Computed values

- La6NSe3S2 (C2/m), (010) surface, 12.3 Å film: r2SCAN+D4+SOC DOS within ~0.2 eV of EF 0.507 states/eV per atom
- La6In2Sb, (10-10) film, about 8 Å thick (on the ordered crystal's own axes): r2SCAN DOS within ~0.2 eV of EF 1.629 states/eV per atom
- SrPt2In3(110) (Cmcm, orthorhombic), 20.2 Å thick layer: PBEsol (remark: doubtful) DOS within ~0.2 eV of EF 0.394 states/eV per atom
- Ti5VRh6(001) (Immm, orthorhombic), 12.1 Å thick layer: BEEF-vdW DOS within ~0.2 eV of EF 0.922 states/eV per atom
- URh2Ge2(100) (P4/nmm, tetragonal), 6.2 Å thick layer: r2SCAN+SOC (remark: not the ground state) DOS within ~0.2 eV of EF 0.845 states/eV per atom, maximum atom-resolved spin moment 2.564 μ_B, largest single-atom μ_orb (magnitude) 1.371 μ_B
- W7Cr6(10-11) (R-3m, rhombohedral), 12.4 Å thick layer: BEEF-vdW DOS within ~0.2 eV of EF 1.038 states/eV per atom
- CaLaIrCu (Amm2): r2SCAN+SOC DOS within ~0.2 eV of EF 0.550 states/eV per atom, average electron speed at the Fermi level 3.986 10⁵ m/s
- Ca3Mg2In3 (Immm, orthorhombic): r2SCAN+D3(BJ)+SOC DOS within ~0.2 eV of EF 0.372 states/eV per atom
- Pd2CuSn4 (R-3m), (10-11) surface, 11.0 Å film: HSE06 (remark: doubtful) DOS within ~0.2 eV of EF 0.271 states/eV per atom
- Ta2Nb (P-3m1): PBEsol DOS within ~0.2 eV of EF 1.269 states/eV per atom, average electron speed at the Fermi level 3.920 10⁵ m/s, shear modulus (VRH average) 61.54 GPa, VRH Young's modulus 167.4 GPa, stiffness matrix element C11 278.8 GPa, stiffness matrix element C12 162.5 GPa
- TiNbWAl(110) (F-43m, cubic), 9.0 Å thick layer: PBEsol DOS within ~0.2 eV of EF 0.744 states/eV per atom
- WCr2(001) (I4/mmm, tetragonal), 4.4 Å thick layer: SCAN+rVV10 DOS within ~0.2 eV of EF 0.776 states/eV per atom, spin polarisation in the vicinity of the Fermi level -37.05 %, maximum atom-resolved spin moment 3.208 μ_B
- WPt5(100) (Cmmm, orthorhombic), 7.8 Å thick layer: r2SCAN DOS within ~0.2 eV of EF 0.807 states/eV per atom
- SnSi4C2Ge3 (Imm2, orthorhombic): GAM (remark: doubtful) DOS within ~0.2 eV of EF 0.120 states/eV per atom
- CaCo2B2N (I4/mmm), (100) surface, 3.4 Å film: r2SCAN+rVV10 DOS within ~0.2 eV of EF 0.467 states/eV per atom, spin polarisation in the vicinity of the Fermi level -6.69 %, maximum atom-resolved spin moment 1.326 μ_B
- Zr3ZnO(110) (Cmcm, orthorhombic), 12.9 Å thick layer: LDA DOS within ~0.2 eV of EF 0.834 states/eV per atom
- Zr2Rh2Ag (P4/mbm, tetragonal): SCAN+rVV10 (remark: doubtful) DOS within ~0.2 eV of EF 0.721 states/eV per atom
- Sc2Cu2Zn (P4/mbm): WC DOS within ~0.2 eV of EF 0.946 states/eV per atom
- V2Pd2C (R-3m, rhombohedral): HSE06 DOS within ~0.2 eV of EF 0.696 states/eV per atom
- CoPd2Al3 (P4/mmm, tetragonal): HSE06 DOS within ~0.2 eV of EF 0.299 states/eV per atom, spin polarisation in the vicinity of the Fermi level -21.81 %, maximum atom-resolved spin moment 1.433 μ_B
- La2Rh2Pd(101) (P4/mbm, tetragonal), 12.0 Å thick layer: rev-vdW-DF2 DOS within ~0.2 eV of EF 0.424 states/eV per atom
- LaScNi2Ga2(10-10) (P-3m1, trigonal), 3.7 Å thick layer: r2SCAN+rVV10 DOS within ~0.2 eV of EF 0.861 states/eV per atom
- WCo2Al(110) (P4/mmm, tetragonal), 9.6 Å thick layer: SOGGA DOS within ~0.2 eV of EF 0.793 states/eV per atom
- Ti3TaNb(110) (C2/m, monoclinic), 9.6 Å thick layer: PBEsol DOS within ~0.2 eV of EF 1.618 states/eV per atom
- MgMnP(100) (P4/nmm, tetragonal), 9.3 Å thick layer: optB86b-vdW DOS within ~0.2 eV of EF 0.642 states/eV per atom, spin polarisation in the vicinity of the Fermi level 2.50 %, maximum atom-resolved spin moment 3.018 μ_B
- Cu4Al (I4/m), (101) surface, 9.2 Å film: rev-vdW-DF2 DOS within ~0.2 eV of EF 0.300 states/eV per atom
- In4SnTe5 (I4/mmm), (100) surface, 8.8 Å film: r2SCAN DOS within ~0.2 eV of EF 0.413 states/eV per atom
- Rh2NiZn3(10-10) (P-3m1, trigonal), 7.2 Å thick layer: r2SCAN DOS within ~0.2 eV of EF 0.824 states/eV per atom
- Ni8ZnSi2(001) (Immm, orthorhombic), 5.3 Å thick layer: HSE06 DOS within ~0.2 eV of EF 0.163 states/eV per atom, spin polarisation in the vicinity of the Fermi level 65.59 %, maximum atom-resolved spin moment 0.938 μ_B
- Cr8N(100) (P42/mnm, tetragonal), 8.2 Å thick layer: HSE06 DOS within ~0.2 eV of EF 0.533 states/eV per atom
- YScGa, (100) slab, thickness ≈ 8 Å, indices referred to the ordered cell: SG4 DOS within ~0.2 eV of EF 1.046 states/eV per atom
- HfAsP(100) (P4/nmm, tetragonal), 7.2 Å thick layer: HISS (remark: doubtful) DOS within ~0.2 eV of EF 0.430 states/eV per atom